Calculated properties

## gas-phase reaction HfEt4 → HfEt3 + Et
CCSD(T)//PBE0-D3(BJ) results
remark: not checked against measurements
bond dissociation enthalpy at 298 K: 317.7 kJ mol⁻¹

## monoclinic InGaZnO<sub>4</sub> (indium gallium zinc oxide) (space group P2/m, No. 10), Zn<sub>Ga</sub>-Zn<sub>Ga</sub> complex, Ga and Zn ordered in rows, charge +1, spin 3/2, about Cs symmetry, nucleus: Zn with 5 O at 1.96 to 2.07 Å, part of the defect, 2.0 Å from the atom with the most spin
HSE results
eQV_zz/h (⁶⁷Zn): -24.8 MHz
nuclear quadrupole coupling asymmetry η: 0.14
integrated spin magnetization in the atom's Voronoi volume: -0.011 electrons
s contribution to the site's PAW-sphere spin magnetisation: -0.010 electrons
p-orbital spin population in the atom's PAW sphere: -0.014 electrons
N<sub>d</sub>↑ − N<sub>d</sub>↓ in the atom's PAW sphere: 0.012 electrons

## free-standing (201) slab of antipolar orthorhombic (Pbca) ZrO<sub>2</sub> with 8 cation layers, indexed with a = 10.1 Å, b = 5.3 Å, c = 5.1 Å, coverage of 3 H<sub>2</sub>O per 75 Å² on each surface
r²SCAN+rVV10 results
remark: this method missed its lab check
specific surface energy (mean of both faces, relative to the crystal and free H2O at 0 K): 0.6 J/m^2
mean H<sub>2</sub>O uptake energy per molecule, relative to the adsorbate-free film (negative if downhill): -1.752 eV

## BaF(g) + e⁻ → Ba(g) + F⁻(g)
ωB97M-V//ωB97X-D3(BJ) results
remark: not checked against measurements
thermodynamic threshold energy at 0 K: 2.53 eV

## ring-C5 adsorbed on Rh(211), ring-C5: a ring of bare carbon atoms
optB88-vdW//rev-vdW-DF2 results
remark: the same calculation in rev-vdW-DF2 missed its lab check; the surface itself rearranges
reaction energy of formation from gaseous CH<sub>4</sub> and gaseous H<sub>2</sub>: 9.12 eV

## OH-terminated α-cristobalite SiO<sub>2</sub>(101) with 4.9 single Si-OH groups per nm², band of the antisymmetric deformation of SiH3 bonded to O (2 modes per cell) at the reacting site before the step O-SiH3* + H2O → O-SiH2(OH)* + H2 (earlier: SiH3(NiPr2) binds at O-H and loses NiPr2 as HNiPr2), lateral cell size 1.6 nm²
r²SCAN+rVV10 results
remark: not checked against measurements
IR intensity per cell with the field normal to the surface: 26 km/mol

## H<sub>3</sub>PO<sub>4</sub>-induced Ge-Ge bond breaking in Ge(GeH<sub>3</sub>)(OH)<sub>2</sub>-GeH<sub>3</sub> (a germanium cluster model) in water, extra explicit waters: 3, etchant: 1 M, mechanism: associative
ωB97M-V/SMD//B3LYP-D4 results
remark: this method missed its lab check; ωB97M-V's barriers for Ge and SiGe are far above those from measured etch rates
gas-phase ΔE<sub>el</sub> part of the activation Gibbs energy at 25 °C: -20.4 kJ mol⁻¹
ΔΔG‡_solv (continuum model, 25 °C): 93.0 kJ mol⁻¹
vibrational zero-point term in the activation Gibbs energy at T = 25 °C: 5.1 kJ mol⁻¹
thermal correction to ΔH‡ at 25 °C (ZPE not included): -6.5 kJ mol⁻¹
-TΔS term in the Gibbs free energy barrier at 25 °C: 72.0 kJ mol⁻¹

## (0001) face of beta-Si<sub>3</sub>N<sub>4</sub> carrying 6.0 NH<sub>2</sub> and 6.0 NH groups per square nanometer, etch step (*N)2(*NH)SiH + H2O(g) → (*N)2SiH(OH)···*NH2 (H2O adding across the Si-N back bond (to *NH)), periodic slab with a lateral area of 1.50 nm²
rev-vdW-DF2//r²SCAN+rVV10 results
remark: not checked against measurements
initial-state adsorption energy E<sub>ad</sub> (negative for binding): -0.39 eV
product energy minus the sum of the isolated reactant energies: 0.47 eV

## clean germanium-terminated silicon (001) surface, 2×1, reaction Sb (second layer) + Ge (top layer) → Sb (top layer) + Ge (second layer) (direct exchange between the top two layers; the two bonded atoms swap places directly, with no adatom or vacancy to help), 2.36 nm² slab cell
transition-state theory on rev-vdW-DF2//r²SCAN+rVV10 results
remark: not checked against measurements; its electronic state is in doubt
log10 of the rate constant in s⁻¹ at 400 °C: 7.4
log10 of the rate constant in s⁻¹ at 600 °C: 8.8
log10 of the rate constant in s⁻¹ at 800 °C: 9.6
log10 of the rate constant in s⁻¹ at 1000 °C: 10.2

## the gas-phase abstraction VCl4 + H → VCl3 + HCl
ωB97X-D3(BJ) results
entropy change from separated reactants to the triplet-path TS at 298 K and 1 bar: -82.2 J/(mol K)
vibrational zero-point energy of the triplet transition state relative to that of the isolated reactants: 2.5 kJ mol⁻¹

## gaseous SnCp(OH)⁺, doublet, cation of: (cyclopentadienyl)(hydroxo)tin
ωB97X-D3(BJ) results
Hirshfeld charge on Sn: 0.72 e
q<sub>Hirshfeld</sub>(Cp): 0.46 e
Hirshfeld charge on the OH ligand: -0.18 e
Hirshfeld ρ<sub>s</sub>(Sn): 0.03
Hirshfeld ρ<sub>spin</sub>(Cp): 0.95
Hirshfeld spin on the coordinated OH group: 0.02

## α-Al<sub>2</sub>O<sub>3</sub> (0001), clean surface, reaction AlCl3* + NH3(g) → AlCl3(NH3)* at a top Al atom (originally bonded to 3 O), lateral cell area of 1.37 nm²
ωB97M-V//r²SCAN+rVV10 results
remark: not checked against measurements; a state may be metastable
reaction energy of the ligand's uptake: 1.09 eV

## the reactant complex of the gas-phase ligand exchange Al(CH3)3 + AlI3 → Al(CH3)2I + Al(CH3)I2, singlet
ωB97M-V//ωB97X-D3(BJ) results
remark: not checked against measurements
ΔH(298 K) relative to separated reactants: -43.7 kJ mol⁻¹

## fluorine incorporated in place of oxygen in an amorphous oxide of In, Ga and Zn in the atomic ratio 1:3:6, fourfold O site in the pristine host with Ga at 1.93 Å and Zn at 1.96, 1.99 and 2.05 Å, E<sub>F</sub> = E<sub>C</sub>, ½F<sub>2</sub> and ½O<sub>2</sub> as references
r²SCAN results
remark: a learned potential made the glass; not checked against measurements; one site in one model; in a larger cell the conduction band may take its electrons
E<sub>f</sub> (q = -1): 1.32 eV

## N in place of one Cu atom 2.1 Å below the Cu(111) surface, N relaxes off the site
rev-vdW-DF2 results
signed vertical distance of N above the clean slab's top atoms: -0.76 Å
shift of N from its lattice site: 2.00 Å
N–Cu nearest-neighbour distance: 1.85 Å
q<sub>Bader</sub>(N): -1.03 e
largest atomic displacement in the host lattice: 0.26 Å

## the gas-phase dissociative ionization e⁻ + IrCp(CO)(N2) → Ir(CO)(N2) + Cp⁺ + 2 e⁻
r²SCAN-D4//ωB97X-D3(BJ) results
remark: not checked against measurements
thermodynamic threshold energy at 0 K: 11.64 eV

## a-In–Ga–Zn–O with cation ratio In:Ga:Zn = 1:1:4, O atom (neighbours Ga at 1.86 Å (which has 4 O), Zn at 1.93 Å (4 O), In at 2.28 Å (5 O), In at 2.63 Å (4 O); 2.73 Å from the defect) at an O vacancy (charge 0; the missing O was bonded to 2 In and 2 Zn; nearest metals In at 1.8 Å, In at 2.2 Å, Zn at 2.4 Å, Zn at 3.0 Å and Zn at 3.4 Å)
r²SCAN results
remark: not checked against measurements; a learned potential made the glass; it may ionize in a larger cell; with the core hole its sign may differ
initial-state O 1s core-level shift (CLS) from the mean O binding energy in the defect-free film: 0.56 eV
initial-state oxygen 1s core-electron binding energy minus that of the same atom without the defect: 0.52 eV

## Hf<sub>0.5</sub>Zr<sub>0.5</sub>O<sub>2</sub> (polar orthorhombic Pca2₁) doped with Ca on 6.25% of the cation sublattice and charge-balanced by vacancies on 3.12% of O sites, (001) film, 0% biaxial strain, Hf<sub>15</sub>Zr<sub>15</sub>Ca<sub>2</sub>O<sub>62</sub> SQS cell, single domain, axis 1 = long axis, axis 3 ∥ P (fluorite reference)
GGA-PBEsol results
remark: not checked against measurements
e<sub>33</sub>: -1.11 C m⁻²
e<sub>31</sub>: -0.90 C m⁻²
e<sub>32</sub>: -1.46 C m⁻²
e<sub>15</sub>: -0.15 C m⁻²
e<sub>24</sub>: 0.63 C m⁻²

## dissociation of ZrHF<sub>2</sub> into ZrHF and F in the gas phase
PBE0-D3(BJ)//ωB97X-D3(BJ) results
remark: not checked against measurements
energy required to break the bond at T = 0 K: 6.76 eV

## β-molybdenum monoboride (space group Cmcm, No. 63), (010) single crystal, in-plane transport perpendicular to [001], fully diffuse surface scattering (p = 0)
r²SCAN + a Boltzmann size-effect model results
remark: not checked against measurements; its bulk resistivity comes from a calculation that missed its lab check
line resistivity at 295 K (5 nm CD, aspect ratio 1): 38.0 μΩ·cm
line resistivity at 295 K (10 nm CD, aspect ratio 1): 26.8 μΩ·cm
line resistivity at 295 K (20 nm CD, aspect ratio 1): 21.3 μΩ·cm

## B3-type Al<sub>0.83</sub>Sc<sub>0.17</sub>N with In at 2.08% cation-site occupancy, zero external stress, random alloy modelled by one Al<sub>39</sub>Sc<sub>8</sub>InN<sub>48</sub> SQS
r²SCAN+rVV10 results
volume per cation: 22.19 Å^3

## single Na atom on freestanding pristine monolayer GaSe, where the adatom comes to rest
r²SCAN+rVV10 results
remark: the spin state depends on the k-mesh
μ_Na (Hirshfeld): 0.08 Bohr magnetons
spin moment of the whole cell (N↑ − N↓): 1 Bohr magnetons

## (010)-oriented monoclinic HfO<sub>2</sub> between two (001)-oriented TiN electrodes, O atom (bonded to 1 Ti at 2.02 Å and 2 Hf at 2.02 to 2.09 Å; 2.7 Å from the defect's centre; 2.0 Å into the monoclinic HfO2(010) from the electrode's outer plane) at C on O's site (2.2 Å into the monoclinic HfO2(010) from the electrode's outer plane) in a stack
r²SCAN ΔSCF results
remark: atoms' shifts narrowly missed their lab check; one small model of the interface; the stack has a lower, rebuilt form; includes a wider rearrangement of the stack
E<sub>B</sub>(O 1s, with defect) − E<sub>B</sub>(O 1s, same atom without defect): -1.18 eV

## Mo (space group Im-3m), P on Mo's site at the 1/2⟨111⟩ 71° mixed dislocation, Burgers vector 1/2⟨111⟩, line along ⟨111⟩, glide plane (110), one defect per 8.1 Å of line
RPBE on PBEsol geometries results
remark: the same calculation in r2SCAN missed its lab check in other metals
binding energy to the dislocation (positive = attractive): 1.63 eV